Calculated properties

(0001)-oriented Ba3La4O9 surface (R3, rhombohedral); DFT (r2SCAN) (remark: may be polar); specific surface energy: 0.8 J/m^2
PS3Te (P21/m, monoclinic); r2SCAN+rVV10; density: 3.58 g/cm³; ΔE vs. competing phases: 220 meV/atom; cohesive energy of the solid: 2.99 eV/atom; DOS at the Fermi level: 0.19 per eV per atom
Al2BrGaGe3Na4O12 (Cc, monoclinic); DFT (r2SCAN); volume: 16 Å^3/atom
Fe6Ge6Sc (P6/mmm, hexagonal); DFT (r2SCAN); density: 7.53 g/cm³; ΔE vs. competing phases: -13 meV/atom; cohesive energy of the solid: 4.46 eV/atom; DOS at the Fermi level: 0.41 per eV per atom
NiAs-type PV (P63/mmc, hexagonal); DFT (r2SCAN); density: 4.86 g/cm³; ΔE vs. competing phases: -65 meV/atom; cohesive energy of the solid: 4.95 eV/atom; DOS at the Fermi level: 0.38 per eV per atom [observed: density 5 g/cm³ (X-ray)]
Ge3P4 (P-43m, cubic); Boltzmann equation in the hybrid HSE06; relative weight of the Wigner coherence term in κ_lat at room temperature (BTE with the HSE06 hybrid functional): 0.54 %; lattice thermal conductivity anisotropy ratio κ_max/κ_min at room temperature (BTE, HSE06): 1.00; lowest principal lattice thermal conductivity (LTC) at room temperature from an HSE06 phonon BTE calculation: 24.71 W/m·K; mean frequency-normalised phonon linewidth at room temperature from HSE06 Boltzmann transport: 0.28 %; HSE06-BTE ⟨κl⟩ at room temperature: 24.71 W/m·K; average lattice thermal conductivity at room temperature for a grain size of 20 nm (HSE06): 5.27 W/m·K
TiV2C2 (R-3m); DFT (r2SCAN); density: 5.46 g/cm³; ΔE vs. competing phases: 5 meV/atom; cohesive energy of the solid: 6.58 eV/atom; DOS at the Fermi level: 0.29 per eV per atom
IO12Tl6 (R-3, rhombohedral); DFT (r2SCAN); total magnetic moment per atom: 0.0 μB per atom
Ti3W2 (P42/mnm, tetragonal); r2SCAN+rVV10; spectral width of the hyperbolic region: 0.00 eV; C*: 3; lightness L*: 81; CIELAB a*: 3; CIELAB b*: 2; smallest principal plasma frequency ħω_p: 1.76 eV
(110)-oriented L12 Pt3Y surface (Pm-3m, cubic); DFT (r2SCAN); specific surface energy: 1.9 J/m^2
Er2Ti2O5S2 (I4/mmm); DFT (r2SCAN); bulk modulus K: 149 GPa
Cu3TiO4 (P2/m); r2SCAN+U; min. optical phonon freq.: 22 1/cm
(01-12)-oriented AlCo3Fe2 surface (P-3m1, trigonal); DFT (r2SCAN); specific surface energy: 2.6 J/m^2
NbPS (Immm, orthorhombic); DFT (r2SCAN); total magnetic moment per atom: 0.0 μB per atom
(110)-oriented NiPdSi2 surface (Pmc21, orthorhombic), spin polarisation off; r2SCAN+rVV10; specific surface energy: 1.7 J/m^2
N2Sc9Sn3 (P-3m1, trigonal); DFT (r2SCAN); E_f: -1.1 eV/atom
AlGeTe3 (P-31m, trigonal); r2SCAN+D4; density: 5.32 g/cm³; ΔE vs. competing phases: -1 meV/atom
Li4Sn3 (Immm), (110) surface; DFT (r2SCAN); vacuum work function: 3.8 eV
CdAl4As4Se (R3m); r2SCAN+rVV10; density: 4.21 g/cm³; ΔE vs. competing phases: 9 meV/atom; cohesive energy of the solid: 3.75 eV/atom
Fe7O18Ti5 (P1, triclinic); r2SCAN+U+rVV10; maximum longitudinal piezoelectric stress coefficient: 0.68 C/m²; maximum longitudinal piezoelectric strain coefficient: 4.41 pC/N; maximum shear piezoelectric coefficient: 6.7 pC/N; hydrostatic charge constant (dh): 1.4 pC/N; max. clamped-film piezoelectric constant e31,f: 0.46 C/m²
O6Pt3Zn (Cmmm, orthorhombic); DFT (r2SCAN); LTC in the direction of easiest heat flow at room temperature from the phonon Boltzmann equation at the r2SCAN level: 27.38 W/m·K
wurtsalt N2ZnZr, temperature: 300, mass of: N, mass: 4.0; Boltzmann equation in r2SCAN, with N's mass set to 4; coherence fraction κC/(κP + κC) at room temperature from r2SCAN BTE calculations with one element's mass modified: 1.98 %; r2SCAN BTE 4ph share of heat-carrying phonon scattering at room temperature with mass substitution on one element: 8.9 %; phonon mean free path at 50% cumulative lattice thermal conductivity at room temperature (BTE, r2SCAN, one element's mass changed): 24.1 nm; BTE-calculated LTC along the a axis at room temperature using r2SCAN with one element assigned a different mass: 10.47 W/m·K; r2SCAN lattice thermal conductivity κ_lat in the b direction at room temperature from the Boltzmann transport equation with one element's mass altered: 10.47 W/m·K; lattice thermal conductivity along the c axis at room temperature (BTE, r2SCAN, one element's mass modified): 8.69 W/m·K
NSc2 (I41/amd, tetragonal); DFT (r2SCAN); bulk modulus K: 120 GPa
Dy2Se2Te (Immm, orthorhombic); r2SCAN+rVV10 (remark: 4f moments left out); total magnetic moment per atom: 0.0 μB per atom